First-principles data

- vacuum-separated Hf0.5Zr0.5O2 (011) slab containing 8 cation planes and constructed from the non-centrosymmetric orthorhombic structure (space group Pca2_1), polar axis c, Hf and Zr in alternate planes, at -1.5% biaxial strain, bare, faces named by its polarization as cut: LDA on r2SCAN+rVV10 geometries (remark: not checked against measurements; the film left that phase as it relaxed, and what it became depends on the search) slab excess energy over the equally strained bulk, divided by the combined area of both faces 1.494 J/m², energy with respect to strain-free monoclinic bulk (P21/c) 464.1 meV per cation, ΔE_vac (P+ surface minus P− surface) 0.00 eV
- slab model of the tetragonal HfO2 (112) surface (P42/nmc, free-standing, 8 cation layers), indexed using lattice constants 3.6 × 3.6 × 5.2 Å, uncoated, variable-cell relaxation in plane, as-cut area basis: one-shot HSE06 on r2SCAN+rVV10 orbitals and geometries (remark: not checked against measurements; the film left that phase as it relaxed, and what it became depends on the search) slab energy in excess of the bulk crystal divided by the total area of both surfaces 1.126 J/m², E − E(bulk monoclinic P21/c) 475.0 meV per cation